Computed values

| crystal | space group | case | measured | theory | theoretical smallest direct gap [eV] |
|---|---|---|---|---|---|
| GaCl2 | Pnna | (001) biaxial strain, ε = +3% | - | DFT-PBE | 3.738 |
| In7GaP6As2 | Pm | - | - | RPBE | 0.704 |
| LaY5Al2O12 | Cm | - | - | DFT-PBE | 4.618 |
| WMoSe4 | - | sheet, -2% biaxial strain in its plane | - | PW91 | 1.510 |
| Ge5Si | P3m1 | (0001) biaxial strain, ε = +2% | - | hybrid DFT (HSE06) | 0.423 |
| beta-quartz GeO2 | P6222 | - | GeO2 (rutile, P42/mnm): band gap 4.68 eV | r2SCAN+D3(BJ) | 3.937 |
| GeZnO2 | P4mm | at 6 gigapascals | - | r2SCAN+rVV10 | 1.906 |
| HfTiO4 | I-4m2 | +3% uniaxial strain along [001], other dimensions held | - | RPBE | 2.408 |